Calculated properties

Crystal & Symmetry & System & Theory & Result & measured \\
\hline
BaAl2 & Fd-3m, #227 & - & PET-OMat-S (machine-learned potential) & minimum optical phonon frequency ω_min at the Γ point (imaginary modes negative) 98.78 1/cm & - \\
MgCdSe2 & P6_3mc, #186 & - & GGA-PBE & minimum optical phonon frequency ω_min at the Γ point (imaginary modes negative) 27.04 1/cm & - \\
Ni5Ga2Al3 & P4/mmm, #123 & - & PET-OMat-S (machine-learned potential) & minimum optical phonon frequency ω_min at the Γ point (imaginary modes negative) 80.51 1/cm & - \\
GaB3As2Sb2 & P3m1, #156 & - & SevenNet-0 (machine-learned potential) & minimum optical phonon frequency ω_min at the Γ point (imaginary modes negative) 41.67 1/cm & - \\
AgCuAl4 & P4/mmm, #123 & - & SevenNet-l3i5 (machine-learned potential) & minimum optical phonon frequency ω_min at the Γ point (imaginary modes negative) 102.0 1/cm & - \\
Al2PAs & P3m1, #156 & +1.2% shear strain between [1-100] and [0001] & GGA-PBEsol & minimum optical phonon frequency ω_min at the Γ point (imaginary modes negative) 82.61 1/cm; average ε∞ 8.960 & - \\
CaF2-type cobalt disilicide & - & - & GGA-PBEsol & minimum optical phonon frequency ω_min at the Γ point (imaginary modes negative) 340.7 1/cm & - \\
In6P5As & P-4m2, #115 & - & SevenNet-0 (machine-learned potential) & minimum optical phonon frequency ω_min at the Γ point (imaginary modes negative) 39.50 1/cm & - \\
zinc-blende silver(I) bromide & - & +0.5% biaxial strain in the (001) plane & GGA-PBE & minimum optical phonon frequency ω_min at the Γ point (imaginary modes negative) 95.08 1/cm & - \\
barium indium niobate & P4/mmm, #123 & - & PET-OMAD-S (machine-learned potential) & minimum optical phonon frequency ω_min at the Γ point (imaginary modes negative) -178.9 1/cm & - \\
cotunnite (lead dichloride) & - & +1.6% uniaxial strain along [100], other dimensions held & GGA-PBEsol & minimum optical phonon frequency ω_min at the Γ point (imaginary modes negative) 22.00 1/cm; average ε∞ 5.110; directionally averaged long-wavelength refractive index 2.260 & unstrained PbCl2 (Pnma): electronic permittivity 4.5 (square of refractive index), refractive index 2.199 (298 K) \\
Sn2HgSeTe2 & P3m1 & - & GGA-PBE & minimum optical phonon frequency ω_min at the Γ point (imaginary modes negative) 36.96 1/cm & - \\
Hf3Zr & Pmm2 & +1.2% biaxial strain in the (010) plane & PET-OMat-S (machine-learned potential) & minimum optical phonon frequency ω_min at the Γ point (imaginary modes negative) 68.05 1/cm & - \\
antimony(III) sulfide & Pnma, #62 & -1.5% uniaxial strain along [010] & PBE+D3(BJ) & minimum optical phonon frequency ω_min at the Γ point (imaginary modes negative) 28.31 1/cm & - \\
beta-silicon nitride & - & -2.4% biaxial strain in the (0001) plane & GGA-PBEsol & minimum optical phonon frequency ω_min at the Γ point (imaginary modes negative) 154.3 1/cm & - \\
TiTaC2 & P4/mmm & +2% uniaxial strain along [100], other dimensions held & MACE-MPA-0 (machine-learned potential) & minimum optical phonon frequency ω_min at the Γ point (imaginary modes negative) 181.7 1/cm & - \\